First-principles data

Compound	Case	Method	Strain-induced change in total energy [meV per atom]	σ (uniaxial, tension positive) [GPa]
rhombohedral germanium monotelluride	uniaxial strain ε = +1% along [11-20]	WC	0.577	0.772